First-principles data

Crystal & Space group & Theory & Result \\
\hline
Sc3Zr3TaN8 & R-3m & r²SCAN & mean atoms-in-molecules (AIM) charge on Sc 1.85 e; mean atoms-in-molecules (AIM) charge on Zr 2.20 e; mean atoms-in-molecules (AIM) charge on Ta 2.51 e; mean atoms-in-molecules (AIM) charge on N -1.83 e \\
ordered BaZn2In0.5Ga1.5 & P-4m2, no. 115 & r²SCAN & mean atoms-in-molecules (AIM) charge on Ba 1.21 e; mean atoms-in-molecules (AIM) charge on Zn -0.24 e; mean atoms-in-molecules (AIM) charge on In -0.15 e; mean atoms-in-molecules (AIM) charge on Ga -0.43 e \\
Bi2Cs2Pd & Cmcm, no. 63 & r2SCAN+rVV10 & mean atoms-in-molecules (AIM) charge on Cs 0.70 e; mean atoms-in-molecules (AIM) charge on Pd -0.51 e; mean atoms-in-molecules (AIM) charge on Bi -0.44 e \\
mercury chromium selenide (HgCr2Se4) & Fd-3m, no. 227 & r²SCAN & mean atoms-in-molecules (AIM) charge on Hg 0.45 e; mean atoms-in-molecules (AIM) charge on Cr 1.28 e; mean atoms-in-molecules (AIM) charge on Se -0.75 e \\